Simulation summary

* diamond cubic silicon (#227), defect pair of carbon in an interstitial position and nitrogen in an interstitial position, spin-polarized, total moment 1 μB at charge state 0 and 0 μB at charge state -1: HISS (remark: such values missed their lab check) Eem^vert (e⁻ capture, initial q = 0) 0.19 eV, vertical photoionisation energy for electron release from charge state -1 0.43 eV, classical (Franck-Condon) emission energy for radiative hole capture at charge -1 0.99 eV, E_abs for hole photoemission to the valence band from q = 0 (vertical) 1.24 eV
* BP (F-43m) with Mg replacing 1.56% of the B atoms (6.7×10²⁰ cm⁻³), periodic dopants in the neutral charge state, lattice vectors of the r2SCAN-relaxed undoped host, spin-orbit effects omitted: LAK on r2SCAN geometries (remark: not checked against measurements; its carriers are neither clearly free nor bound; the valence band edge is ill-defined) shift of the lowest VBM sublevel (doped − undoped) -0.411 eV, spectral weight of the lowest VBM-derived level 35 %, shift of the second-lowest VBM sublevel (doped − undoped) 0.289 eV, spectral weight in the next-to-lowest level arising from valence band edge splitting 62 %
* niobium trialuminide (#139), magnesium substituting for niobium, chemical potentials bounded by the elemental phases or spontaneous vacancy formation, competing compounds not considered: PBEsol on r2SCAN geometries (remark: not checked against measurements) Mg impurity formation energy in the Nb-rich limit, referenced to bulk Mg 2.61 eV, Mg impurity formation energy in the Al-rich limit, referenced to bulk Mg 0.91 eV
* cobalt monosilicide (#198), unsupported 1.86-nm-thick nanosheet with (110) faces, made, 36 layers of atoms, both sides ending in Si and cut 0.58 Å out from the next Co/Si plane: r2SCAN (remark: magnetic here, unlike the bulk, perhaps spuriously) relaxed interlayer spacing d_1,2 (layers numbered from the top) 0.588 angstrom, relaxed interlayer spacing d_2,3 (layers numbered from the top) 0.637 angstrom, relaxed interlayer spacing d_3,4 (layers numbered from the top) 0.185 angstrom
* hydrogen-terminated InN(000-1) surface, reaction Ga(C2H5)3(g) + H* → Ga(C2H5)2* + C2H6(g) (exchange with a surface group; the molecule's C atom bonds to the surface group's H atom, and the rest of the molecule stays on the surface) at a surface N atom, 75% H coverage of the top-layer atoms, lateral cell area 1.30 nm²: rev-vdW-DF2//r2SCAN+rVV10 (remark: not checked against measurements) adsorption energy before reaction, E(adsorbed) − E(separated) -1.64 eV, net reaction energy including product desorption, from separated reactants to separated products -0.84 eV, ΔE_rxn from the separated reactants to the adsorbed products, prior to desorption -1.10 eV, desorption energy E_des (gaseous product) 0.26 eV
* a-HfO2/a-Al2O3 stack, O atom (bonded to 3 Al at 1.79 to 1.89 Å; 7.6 Å from the defect's centre; 2.8 Å into the amorphous Al2O3 from the interface) at interstitial H (charge -1; 2.3 Å into the amorphous HfO2 from the interface) in a stack: HSE06 ΔSCF (remark: atoms' shifts narrowly missed their lab check; one small model of the interface) O 1s CLS vs. mean BE inside defect-free a-Al2O3 -0.33 eV
* adsorbate-free Cu (111) facet, O atom (bonded to C and Ge) of intact adsorbed Ge(OMe)4, surface concentration Γ = 1.14 nm⁻²: r2SCAN on r2SCAN+rVV10 geometries (remark: at best metastable, as a reacted form is lower; the hole is probably overscreened in this small cell) q_Bader(O) with the core hole (hole charge included) -0.70 e, Bader electrons gained by the adsorbate upon core-hole creation (overestimates the charge transfer) 0.66
* HfO2 (amorphous, 6.7 surface F per nm²), surface F atom (bonded to Hf; accepting an H bond from O; 1.6 Å below the adsorbate-free surface's top heavy atom) beside intact adsorbed iPrOH, surface concentration Γ = 0.84 nm⁻²: r2SCAN ΔSCF on r2SCAN+rVV10 geometries (remark: its lab check passed, but had no case like this; one small patch, and a learned potential made the glass; the surface is metastable, as it has a lower form; a bond of the surface opens) F 1s binding energy (referenced to the vacuum level of the adsorbate-free surface, calibrated to one measured line) 690.81 eV
* 4H-SiC (P63mc), vacancy of Si next to interstitial H, on the hexagonal site of Si, net spin 1 μB at charge 0 and 2 μB at charge -1: HSE06 (remark: may be a broken-symmetry spin state; the spin is unsure; such values missed their lab check) luminescence band width at 0 K for capture of an electron by the defect with charge 0 0.34 eV, full width at half maximum of the emission band at 0 K for hole capture at charge -1 0.34 eV
* B substituting for Si at the coincidence interface of Si-terminated NiSi2(111) with O-terminated α-quartz SiO2(0001), one solute atom per 0.88 nm², matched at 7:4 surface cells, rotated by 19.1°, SiO2 strained by 2.4% and 2.4%: PBEsol (remark: not checked against measurements; an idealized interface, with no sites tried inside the SiO2; the partner has distorted) segregation energy at the most stable site, relative to a substitutional site in bulk NiSi2 (negative = favorable segregation) -1.14 eV
* wurtzite AlN with Y on 8.33% of the cation sites, (0001) film at -1% biaxial strain, one quasi-random Al44Y4N48 cell, uniform polarization reversal through the layered hexagonal structure: PBEsol (remark: not checked against measurements) ferroelectric switching energy barrier 442.2 meV per formula unit, end-point energy difference of the switching path (final minus initial) at fixed dopant arrangement 0.5 meV per formula unit
* InGaZnO4:As (R3m, 11.1% substitution on the Zn site, [As] = 1.4×10²¹ cm⁻³), crystal with Ga and Zn in separate layers, neutral periodic doping, lattice not relaxed after doping (undoped r2SCAN), site symmetry 1, without SOC: HSE06 on r2SCAN geometries (remark: not checked against measurements; another form is close in energy, and other methods may prefer it; the valence band edge is ill-defined) shift of the lowest VBM sublevel (doped − undoped) -0.226 eV, spectral weight of the lowest VBM-derived level 13 %, shift of the second-lowest VBM sublevel (doped − undoped) -0.031 eV, spectral weight in the next-to-lowest level arising from valence band edge splitting 29 %, shift on doping of the third-lowest level of the split valence band edge 0.116 eV, spectral weight of the third-lowest split valence-band-edge level 19 %
* Ru(0001) surface with a 1/4 ML p(2×2) oxygen adlayer in hcp hollow sites, N atom (bonded to 2 C and Hf; N-C 1.45 to 1.46 Å, N-Hf 2.06 Å) of intact adsorbed Hf(NEt2)4, surface concentration Γ = 0.57 nm⁻²: r2SCAN ΔSCF on r2SCAN+rVV10 geometries (remark: not checked against measurements) initial-state part of the N 1s shift (relative to N bonded to 2 C and Hf in gaseous Hf(NEt2)4, after adding the adsorbate-free surface's work function) 1.19 eV
* alpha-quartz germanium dioxide, defect pair of fluorine substituting for oxygen and fluorine substituting for oxygen, ground-state configuration in each charge state: HSE06 (remark: the pair may not be bound; not checked against measurements) strain derivative of the defect formation energy, dE_f/dε, for biaxial tension in the (001) plane, q = -2, EF at the VBM -58 meV/%, rate of change of the formation energy with uniaxial-stress tensile strain along [100], q = -2, Fermi energy at the valence band edge, lowest value over orientations -30 meV/%, max ∂E_form/∂ε for [100] uniaxial stress, tension positive, maximum taken over orientations, charge state q = -2, εF = VBM -17 meV/%
* elementary step Si2H6(ads) + Cl(ads) → SiH3SiH2(ads) + HCl(ads) on tetragonal WSi2(112) (Si termination) precovered with 8.0 Cl nm⁻², surface cell area 1.24 nm²: harmonic transition-state theory on optB88-vdW//rev-vdW-DF2 (remark: the same calculation in rev-vdW-DF2 missed its lab check on clean surfaces' barriers; the surface itself rearranges; the layer rearranges into a lower form than its reference; the layer has a lower arrangement that the search missed; the barrier may be too high, as the path starts above the reactants' lowest state; the layer rearranges into a higher form than its reference, and a lower one may exist; may include a further rebuilding of the surface) log10 of the forward rate constant in s⁻¹ at 200 °C, per site at unit coverages -12.0, log10 of the forward rate constant in s⁻¹ at 300 °C, per site at unit coverages -7.9, log10 of the forward rate constant in s⁻¹ at 400 °C, per site at unit coverages -5.0
* amorphous In-Ga-Zn oxide (In:Ga:Zn = 1:4:1), Zn atom (bonded to 4 O; 2.76 Å from the defect) at an O vacancy holding two H (charge +2; as one H on metal and a hydroxyl; the missing O was bonded to 1 In, 1 Ga and 1 Zn; nearest metals Ga at 2.1 Å, Zn at 2.2 Å, In at 2.7 Å, Ga at 2.8 Å and Zn at 3.1 Å): HSE06 on r2SCAN geometries (remark: such values missed their lab check; a learned potential made the glass) ⁶⁷Zn quadrupolar coupling constant C_Q 31.2 MHz